Relaxed structures from a DFT study of B on Al's site at the Al core of the 90° Shockley partial in AlAs (F-43m)

They can include metastable forms and reference structures, such as a clean host or a free molecule. Learned potentials proposed many of the starting structures, and made any amorphous part.

The defect in the dipole's cell (Al287As288B, charge -2), relaxed in r2SCAN:
576
Lattice="19.6482 -19.728 0.0167 22.0094 19.728 -0.0284 0 0 16.0645" pbc="T T T"
As 20.437 -16.86 0.03
Al 22.729 -16.027 0.033
As 15.681 -13.562 0.03
As 22.63 -13.569 0.018
Al 18.003 -12.739 0.028
As 10.992 -10.27 0.036
As 17.978 -10.272 0.017
Al 20.3 -9.452 0.013
Al 13.325 -9.427 0.01
As 20.339 -6.989 0.007
Al 29.491 -6.278 0.012
Al 22.66 -6.165 0
Al 8.607 -6.106 0.021
Al 15.717 -6.146 0.002
As 29.519 -3.857 0.003
As 8.506 -3.642 0.013
Al 3.829 -2.859 0.026
Al 18.21 -2.868 -0.003
As 38.194 -0.417 0.016
Al 1.147 0.415 0.02
Al 7.925 0.412 0.013
As 35.467 2.831 0.033
As 7.616 2.881 0.014
Al 23.536 3.705 -0.012
Al 37.782 3.694 0.016
As 30.665 6.09 0.031
As 16.748 6.201 -0.002
As 23.641 6.168 -0.004
Al 19.046 7.01 -0.006
Al 25.977 6.978 0.002
Al 32.996 6.96 0.021
As 26.006 9.448 0.003
As 19.064 9.463 0.002
Al 14.45 10.239 0.016
Al 21.367 10.29 -0.003
Al 28.333 10.277 0.015
As 21.326 12.75 -0.001
As 28.303 12.748 0.004
Al 16.692 13.55 0.016
Al 23.635 13.574 -0.003
As 23.526 16.033 -0.008
Al 18.852 16.857 0.008
As 36.231 -3.727 0.052
Al 31.773 -2.959 0.113
As 31.473 -0.591 0.11
As 3.507 -0.407 0.058
Al 35.813 0.351 0.116
Al 30.668 3.585 0.07
As 14.416 12.684 0.053
Al 13.964 0.606 0.23
Al 11.619 0.605 1.284
As 12.246 -3.564 1.847
Al 24.376 0.412 1.924
As 10.961 2.927 1.899
As 16.983 -16.849 2.041
Al 19.289 -16.023 2.041
As 19.179 -13.562 2.031
As 26.068 -13.529 2.002
Al 14.479 -12.764 2.039
Al 21.488 -12.741 2.027
As 14.478 -10.276 2.025
As 21.451 -10.282 2.018
As 28.342 -10.284 1.991
Al 23.76 -9.465 2.011
Al 30.659 -9.519 2.003
Al 9.828 -9.395 2.041
Al 16.813 -9.447 2.026
As 30.648 -7.091 2.003
As 16.855 -6.976 2.024
As 23.782 -7.007 2.008
As 9.836 -6.894 2.029
Al 19.194 -6.159 2.016
Al 26.09 -6.194 2
Al 12.187 -6.051 1.952
As 5.035 -3.673 2.045
As 19.328 -3.696 2.016
As 26.178 -3.737 1.996
Al 21.672 -2.864 1.999
Al 28.485 -2.931 1.997
Al 14.692 -2.814 1.98
As 28.82 -0.485 2.011
As 15.257 -0.419 2.05
As 22.013 -0.412 1.984
Al 17.533 0.412 2.022
Al 39.355 0.42 1.999
As 4.222 2.867 2.022
As 17.759 2.873 1.994
As 24.703 2.868 1.986
Al 20.066 3.707 1.998
Al 27.085 3.652 1.986
Al 6.481 3.754 1.994
Al 13.228 3.791 1.958
As 27.151 6.134 2.002
As 34.158 6.077 2.024
As 13.295 6.227 1.996
As 20.176 6.168 2.001
Al 29.501 6.943 2.039
Al 8.719 7.004 1.955
Al 15.6 6.998 2.005
Al 22.49 6.999 2.002
As 15.609 9.442 2.017
As 29.519 9.44 2.022
As 22.522 9.463 2.006
Al 17.903 10.274 2.009
Al 24.842 10.288 2.009
As 17.862 12.726 2.012
As 24.812 12.754 2.009
Al 20.154 13.562 2.007
Al 27.133 13.592 2.016
As 20.043 16.017 2
Al 22.331 16.852 2
As 22.041 19.309 1.995
Al 32.917 -6.212 2.076
As 32.872 -3.77 2.143
Al 7.358 -2.793 2.072
Al 35.11 -2.808 2.062
As 34.591 -0.432 2.066
Al 4.656 0.423 2.076
As 31.805 2.737 2.118
Al 34.219 3.563 2.051
As 7.03 -0.344 2.172
Al 31.228 0.305 2.295
As 11.769 -0.38 3.628
Al 11.195 -2.752 3.923
Al 27.673 0.397 3.922
Al 35.924 0.381 3.889
Al 9.864 3.773 3.94
As 15.694 -13.558 4.04
As 22.635 -13.57 4.036
Al 18.015 -12.737 4.038
Al 24.932 -12.747 4.029
As 10.988 -10.27 4.045
As 17.986 -10.274 4.03
As 24.89 -10.297 4.021
Al 20.307 -9.455 4.027
Al 27.194 -9.497 4.002
Al 13.313 -9.398 4.022
As 27.188 -7.06 4.006
As 20.342 -6.994 4.021
As 13.332 -6.905 3.995
Al 29.505 -6.334 4.007
Al 22.661 -6.172 4.016
Al 15.693 -6.12 4.028
Al 8.683 -6 4.046
As 29.498 -3.923 3.985
As 15.795 -3.653 4.031
As 22.779 -3.711 4.011
As 36.282 -3.736 4.026
Al 3.801 -2.874 4.046
Al 18.179 -2.85 4.018
Al 25.099 -2.885 4
As 3.474 -0.42 4.049
As 25.366 -0.428 3.991
As 38.284 -0.412 4.023
Al 1.149 0.419 4.031
Al 14.068 0.394 4.017
Al 20.905 0.422 4.018
As 28.217 2.826 4.028
As 35.498 2.844 4.041
As 14.32 2.865 3.953
As 21.206 2.877 4.003
As 7.561 3.005 4.021
Al 16.618 3.692 3.996
Al 23.543 3.706 3.992
Al 37.807 3.704 4.019
As 9.862 6.22 3.955
As 16.721 6.152 4.009
As 23.651 6.174 4.005
Al 12.159 7.015 4
Al 19.024 6.981 4.008
Al 25.986 6.994 4.004
Al 32.993 6.957 4.026
As 19.052 9.439 4.012
As 12.156 9.45 4.008
As 26.025 9.471 4.012
Al 14.461 10.245 4.023
Al 21.356 10.275 4.014
Al 28.358 10.316 4.021
As 14.437 12.684 4.041
As 21.316 12.734 4.015
As 28.362 12.806 4.018
Al 16.716 13.544 4.022
Al 23.623 13.56 4.016
As 23.506 16.018 4.013
Al 18.896 16.858 4.014
As 20.446 -16.855 4.051
Al 22.743 -16.028 4.052
As 8.711 -3.483 4.057
As 18.562 -0.407 4.071
Al 30.649 3.578 4.107
As 30.657 6.082 4.07
Al 31.721 -3.036 4.189
Al 8.035 0.605 4.3
As 31.25 -0.624 4.711
Al 10.365 0.599 5.365
As 28.929 -0.616 5.758
As 34.912 -0.455 5.945
As 10.981 2.931 5.928
Al 14.516 -12.723 6.042
Al 21.491 -12.744 6.048
As 21.452 -10.284 6.038
As 28.345 -10.28 6.011
As 14.492 -10.248 6.027
Al 23.763 -9.47 6.034
Al 30.655 -9.499 6.033
Al 16.826 -9.438 6.034
As 30.651 -7.064 6.037
As 16.865 -6.975 6.023
As 23.783 -7.013 6.027
Al 19.2 -6.158 6.026
Al 26.094 -6.211 6.017
Al 12.187 -6.055 6.025
As 26.173 -3.759 6.011
As 5.019 -3.697 6.047
As 19.33 -3.7 6.018
As 12.245 -3.567 6.019
Al 28.491 -3.03 5.98
Al 21.669 -2.867 6.017
Al 35.152 -2.92 6.032
As 22.002 -0.416 6.029
Al 24.32 0.44 6.003
Al 39.397 0.431 6.02
As 17.741 2.87 6.01
As 24.676 2.889 6.013
Al 13.267 3.727 5.972
Al 20.059 3.698 6.008
Al 27.039 3.703 6.002
Al 34.305 3.686 6.05
As 13.295 6.179 5.994
As 20.171 6.163 6.016
As 27.134 6.171 6.024
As 34.202 6.159 6.035
Al 8.722 7.004 5.975
Al 15.594 6.986 6.016
Al 22.488 6.991 6.013
Al 29.484 6.975 6.048
As 15.608 9.434 6.028
As 22.52 9.455 6.021
As 29.513 9.462 6.036
Al 17.907 10.257 6.021
Al 24.839 10.277 6.021
As 17.874 12.707 6.019
As 24.805 12.741 6.023
Al 20.163 13.558 6.026
Al 27.125 13.575 6.021
As 20.058 16.016 6.023
Al 22.347 16.857 6.031
As 22.092 19.321 6.044
As 16.982 -16.846 6.063
Al 19.293 -16.023 6.063
As 19.179 -13.561 6.051
As 26.071 -13.533 6.051
Al 9.828 -9.395 6.052
As 9.836 -6.897 6.056
Al 32.952 -6.279 6.079
As 32.927 -3.845 6.136
Al 7.33 -2.799 6.065
Al 14.658 -2.792 6.058
Al 4.501 0.411 6.104
Al 17.361 0.423 6.063
As 31.969 2.816 6.142
As 4.221 2.871 6.05
Al 6.492 3.746 6.058
As 6.777 -0.399 6.198
As 14.974 -0.344 6.168
Al 32.664 0.429 6.405
As 10.227 -0.413 7.661
Al 10.844 -2.785 7.943
As 25.541 -0.415 7.936
Al 27.934 0.413 7.861
Al 35.98 0.389 7.944
Al 9.887 3.769 7.943
As 17.98 -10.267 8.047
As 24.91 -10.28 8.046
Al 27.214 -9.462 8.021
Al 13.325 -9.426 8.039
Al 20.303 -9.448 8.043
As 13.365 -6.951 8.012
As 20.341 -6.985 8.037
As 27.234 -7.009 8.026
Al 22.664 -6.162 8.031
Al 29.548 -6.221 8.039
Al 15.715 -6.145 8.034
As 29.615 -3.758 8.028
As 36.286 -3.787 8.032
As 15.846 -3.688 8.025
As 22.792 -3.698 8.024
Al 18.204 -2.865 8.031
Al 25.119 -2.864 8.007
As 18.548 -0.419 8.031
As 38.296 -0.43 8.024
Al 20.874 0.427 8.019
As 7.637 2.876 8.042
As 21.189 2.88 8.025
As 28.247 2.858 7.985
As 14.407 3.014 8.005
Al 23.525 3.715 8.021
Al 37.808 3.707 8.045
Al 16.688 3.766 8.022
As 9.859 6.21 7.977
As 16.754 6.209 8.028
As 23.636 6.176 8.03
Al 12.165 6.985 8.002
Al 19.051 7.014 8.028
Al 25.97 6.989 8.036
Al 32.994 6.969 8.041
As 12.159 9.421 8.011
As 19.067 9.466 8.035
As 26.003 9.457 8.038
Al 14.461 10.223 8.043
Al 21.371 10.289 8.033
Al 28.332 10.284 8.047
As 21.331 12.748 8.037
As 28.304 12.754 8.039
Al 16.724 13.497 8.029
Al 23.641 13.573 8.037
As 23.537 16.033 8.04
Al 18.895 16.833 8.032
As 20.452 -16.853 8.076
Al 22.748 -16.025 8.075
As 15.684 -13.554 8.058
As 22.644 -13.564 8.059
Al 18.009 -12.733 8.056
Al 24.944 -12.738 8.065
As 10.99 -10.264 8.062
Al 8.611 -6.103 8.073
As 8.518 -3.64 8.097
Al 3.839 -2.852 8.075
Al 1.172 0.423 8.113
As 35.488 2.832 8.062
Al 30.652 3.627 8.089
As 30.655 6.116 8.056
As 14.436 12.664 8.077
Al 31.938 -3.023 8.204
As 3.519 -0.402 8.181
Al 7.972 0.415 8.194
Al 13.973 0.617 8.271
As 32.503 -0.617 8.696
Al 11.647 0.607 9.36
As 34.766 -0.609 9.831
As 12.265 -3.578 9.895
As 28.82 -0.475 9.914
As 10.973 2.933 9.937
As 21.454 -10.276 10.049
As 28.337 -10.29 10.025
Al 23.764 -9.455 10.046
Al 30.653 -9.534 10.033
As 30.643 -7.103 10.036
As 23.792 -6.997 10.037
Al 19.193 -6.158 10.046
Al 26.102 -6.185 10.029
Al 12.196 -6.061 9.993
As 19.328 -3.695 10.046
As 26.197 -3.724 10.016
Al 21.671 -2.86 10.029
Al 28.51 -2.935 10.024
Al 14.701 -2.819 10.018
As 22.015 -0.408 10.013
Al 24.375 0.425 9.962
Al 39.334 0.431 10.049
As 17.758 2.874 10.036
As 24.697 2.878 10.016
Al 20.065 3.711 10.04
Al 27.073 3.669 10.025
Al 13.235 3.796 9.989
As 27.146 6.146 10.036
As 34.151 6.082 10.045
As 13.297 6.229 10.028
As 20.176 6.174 10.041
Al 8.713 6.998 9.986
Al 15.604 6.994 10.039
Al 22.491 7.005 10.042
As 22.527 9.47 10.046
Al 17.907 10.265 10.047
Al 24.849 10.3 10.048
As 24.828 12.771 10.049
Al 20.157 13.553 10.047
As 20.043 16.01 10.047
Al 22.331 16.851 10.043
As 16.986 -16.842 10.075
Al 19.295 -16.014 10.076
As 19.177 -13.555 10.063
As 26.087 -13.594 10.063
Al 14.479 -12.763 10.066
Al 21.487 -12.735 10.059
As 14.476 -10.277 10.055
Al 9.832 -9.4 10.074
Al 16.812 -9.448 10.056
As 16.855 -6.977 10.054
As 9.847 -6.906 10.066
Al 32.937 -6.319 10.128
As 5.074 -3.629 10.09
Al 35.153 -3.041 10.056
As 15.226 -0.418 10.115
Al 17.51 0.412 10.074
As 31.765 2.785 10.141
As 4.236 2.866 10.067
Al 34.2 3.577 10.059
Al 6.525 3.666 10.076
Al 29.492 6.962 10.071
As 15.612 9.435 10.053
As 29.517 9.452 10.054
As 17.865 12.717 10.055
Al 27.153 13.622 10.052
As 22.007 19.306 10.05
As 32.9 -3.892 10.237
Al 7.402 -2.716 10.171
Al 4.734 0.435 10.181
Al 31.071 0.4 10.379
As 7.184 -0.229 10.48
As 11.68 -0.361 11.68
Al 27.728 0.385 11.918
As 24.888 -10.304 12.05
Al 27.189 -9.499 12.036
As 27.184 -7.06 12.038
As 20.341 -6.995 12.049
As 13.34 -6.911 12.033
Al 29.501 -6.337 12.041
Al 22.659 -6.166 12.042
As 29.496 -3.921 12.015
As 22.784 -3.706 12.033
Al 25.106 -2.879 12.024
Al 11.203 -2.754 11.957
As 25.404 -0.424 12.002
As 38.126 -0.421 11.995
Al 35.739 0.404 12.005
As 28.223 2.825 12.048
As 14.308 2.865 11.988
As 21.211 2.877 12.04
Al 16.611 3.689 12.036
Al 23.548 3.704 12.036
Al 37.792 3.693 12.045
Al 9.853 3.755 11.97
As 16.716 6.149 12.047
As 9.841 6.198 11.986
As 23.654 6.173 12.042
Al 12.145 6.99 12.034
Al 19.02 6.983 12.049
Al 25.99 6.992 12.048
As 12.144 9.427 12.04
As 26.029 9.471 12.05
Al 18.868 16.851 12.046
As 20.444 -16.849 12.084
Al 22.742 -16.02 12.08
As 15.678 -13.568 12.071
As 22.63 -13.564 12.067
Al 24.934 -12.757 12.056
Al 18.003 -12.742 12.069
As 10.994 -10.274 12.076
As 17.979 -10.278 12.061
Al 20.301 -9.456 12.056
Al 13.318 -9.402 12.057
Al 15.7 -6.123 12.062
Al 8.694 -6.019 12.083
As 36.264 -3.758 12.106
As 15.804 -3.657 12.067
As 8.746 -3.51 12.097
Al 3.801 -2.858 12.081
Al 18.186 -2.852 12.053
As 3.437 -0.414 12.076
As 18.57 -0.408 12.106
Al 1.113 0.424 12.07
Al 14.003 0.404 12.072
Al 20.917 0.421 12.056
As 7.614 2.766 12.099
As 35.454 2.855 12.055
Al 30.634 3.626 12.149
As 30.65 6.114 12.098
Al 32.995 6.958 12.061
As 19.049 9.443 12.056
Al 14.456 10.205 12.069
Al 21.355 10.277 12.053
Al 28.359 10.32 12.06
As 14.438 12.637 12.107
As 21.316 12.737 12.057
As 28.368 12.812 12.053
Al 16.708 13.515 12.071
Al 23.625 13.566 12.053
As 23.506 16.023 12.053
Al 31.718 -3.034 12.222
B 7.994 0.667 12.367
As 31.221 -0.619 12.618
Al 10.045 0.597 13.217
As 28.905 -0.633 13.792
As 6.873 -0.263 13.934
As 10.922 2.855 13.946
As 28.335 -10.293 14.042
Al 26.079 -6.215 14.047
As 26.151 -3.764 14.038
As 19.339 -3.702 14.049
Al 28.472 -3.049 14.025
Al 21.68 -2.868 14.048
Al 7.358 -2.728 14.036
Al 24.37 0.423 14.046
Al 39.262 0.413 14.046
As 17.739 2.867 14.045
As 24.69 2.877 14.047
Al 13.213 3.684 13.998
Al 20.06 3.696 14.044
As 13.271 6.145 14.029
Al 8.715 6.993 14.007
Al 22.491 6.992 14.05
As 21.991 19.319 14.047
As 16.954 -16.853 14.088
Al 19.271 -16.03 14.088
As 19.163 -13.567 14.081
As 26.075 -13.57 14.06
Al 14.514 -12.725 14.082
Al 21.475 -12.748 14.075
As 14.494 -10.251 14.062
As 21.44 -10.287 14.067
Al 23.75 -9.469 14.055
Al 30.645 -9.512 14.062
Al 9.834 -9.408 14.088
Al 16.827 -9.44 14.069
As 30.629 -7.081 14.07
As 16.869 -6.977 14.058
As 23.769 -7.014 14.052
As 9.847 -6.913 14.088
Al 32.925 -6.28 14.118
Al 19.204 -6.16 14.058
Al 12.191 -6.056 14.059
As 5.047 -3.657 14.073
As 12.251 -3.566 14.051
Al 35.089 -2.916 14.102
Al 14.662 -2.795 14.092
As 34.823 -0.456 14.061
As 22.038 -0.42 14.053
Al 4.533 0.436 14.07
Al 17.361 0.42 14.091
As 31.954 2.843 14.138
As 4.215 2.886 14.075
Al 6.507 3.701 14.067
Al 27.059 3.674 14.053
Al 34.277 3.691 14.098
As 27.143 6.149 14.059
As 20.173 6.162 14.051
As 34.202 6.163 14.07
Al 15.574 6.964 14.056
Al 29.488 6.97 14.097
As 15.598 9.415 14.077
As 22.526 9.458 14.055
As 29.516 9.457 14.072
Al 17.893 10.26 14.064
Al 24.847 10.286 14.056
As 17.856 12.715 14.08
As 24.82 12.755 14.054
Al 20.146 13.566 14.061
Al 27.141 13.602 14.056
As 20.027 16.027 14.062
Al 22.319 16.862 14.056
As 32.873 -3.853 14.182
As 14.968 -0.347 14.194
Al 32.549 0.431 14.352
As 10.19 -0.39 15.602
Al 10.822 -2.761 15.95
Al 28.033 0.347 15.946
As 13.367 -6.951 16.046
Al 25.118 -2.859 16.048
As 18.569 -0.423 16.047
As 25.575 -0.423 15.992
Al 20.896 0.419 16.039
As 28.271 2.817 16.03
As 14.386 3.007 16.031
Al 9.871 3.757 15.96
As 9.853 6.201 16.009
Al 12.158 6.981 16.035
As 12.154 9.419 16.044
Al 24.926 -12.738 16.06
As 24.887 -10.289 16.061
Al 27.192 -9.49 16.052
As 27.187 -7.05 16.057
As 15.849 -3.689 16.058
As 22.792 -3.702 16.059
As 21.197 2.874 16.053
Al 16.672 3.759 16.051
